crystal	space group	case	theory	remark	result
monoclinic SiAs	C2/m	Si vacancy, site 4i at 0.37 0 0.59, in the growth that favours it most	r²SCAN+rVV10 with HSE06 band edges	further charges may be stable	formation energy in the +2 charge state with the Fermi level at the valence band maximum 2.82 eV; formation energy in the +1 charge state with the Fermi level at the valence band maximum 2.60 eV; formation energy in the 0 charge state with the Fermi level at the valence band maximum 2.26 eV; formation energy in the -1 charge state with the Fermi level at the valence band maximum 2.87 eV; formation energy in the -2 charge state with the Fermi level at the valence band maximum 3.66 eV; formation energy in the -3 charge state with the Fermi level at the valence band maximum 5.72 eV
InCrBr6	C2	-	r²SCAN+U+rVV10	-	magnetic moment per atom 0.00 μB/atom
monoclinic ZrO2	P21/c	N–Ga complex (N_O–Ga_Zr)	r2SCAN meta-GGA	-	lowest energy found at a separation of 3.88 Å relative to the nearest-neighbor pair (charge state -2) 0.03 eV; lowest energy found at a separation of 4.05 Å relative to the nearest-neighbor pair (charge state -2) 0.14 eV; lowest energy found at a separation of 4.27 Å relative to the nearest-neighbor pair (charge state -2) 0.02 eV; lowest energy found at a separation of 4.4 Å relative to the nearest-neighbor pair (charge state -2) 0.04 eV; lowest energy found at a separation of 4.47 Å relative to the nearest-neighbor pair (charge state -2) 0.12 eV; lowest energy found at a separation of 4.52 Å relative to the nearest-neighbor pair (charge state -2) 0.04 eV
Zr3Se	P42/n	(100) surface, ending in Zr over Se	r2SCAN meta-GGA	-	work function φ 3.26 eV
MgZrIrIn	F-43m	vacant Zr site, in the growth that favours it most	r²SCAN with HSE06 band edges	further charges may be stable	formation energy in the -4 charge state with the Fermi level at the valence band maximum 1.12 eV
AlAsO4	P3121	F on O's site, site 6c at 0.11 0.7 0.28	r²SCAN with HSE06 band edges	-	luminescence band width at 300 K for capture of a hole by the defect with charge 0 0.88 eV
Hf7ZrO16	P-1	F on O's site, site 2i at 0.24 0.95 0.36	r²SCAN with HSE06 band edges	further charges may be stable	luminescence band width at 300 K for capture of a hole by the defect with charge 0 0.61 eV
Sr2NF(210) slab	Fd-3m	top layer N (out of Sr2N2F2), then Sr, Sr2NF2 (out of Sr2N2F2) and Sr	r2SCAN meta-GGA	-	specific surface energy 0.89 J/m²
RbTmO2	R-3m	native O interstitial	r²SCAN with HSE06 band edges	-	ZPL energy for hole capture by the -1 charge state 3.23 eV; lattice reorganization energy λ (h⁺ capture, initial q = -1) 2.56 eV
YSc2N3	P-3m1	electron self-trapping	r2SCAN meta-GGA	no self-trapped carrier was found	polaron binding energy 0.00 eV
CaPd2Al3(10-10) slab	P6/mmm	top layer half a plane of Al, then Pd	r2SCAN meta-GGA	-	specific surface energy 1.37 J/m²
SrMg2As2	P-3m1	vacant As site	r²SCAN+rVV10 with HSE06 band edges	further charges may be stable	luminescence band width at 300 K for capture of an electron by the defect with charge +2 0.34 eV
RbSb2	C2/m	vacant Rb site	HSE06 hybrid DFT	-	(0/−) level relative to the valence band maximum 0.08 eV; (0/−) level's depth below the conduction band minimum 0.80 eV
Ni4Ir3	I4/mmm	(103) surface, ending in half a plane of Ir over Ir and Ni	r2SCAN meta-GGA	-	site-projected magnetic moment of the outermost Ir atoms 0.81 μ_B; site-projected magnetic moment of the outermost Ni atoms 0.96 μ_B
CaZnO2	Pna21	vacant Ca site	r²SCAN with HSE06 band edges	-	(−/2−) level relative to the valence band maximum 1.75 eV; (−/2−) level's depth below the conduction band minimum 2.09 eV
Sr2GdO4	Pbam	neutral vacant Sr site, Sr-rich	r2SCAN meta-GGA	-	ΔEf 8.16 eV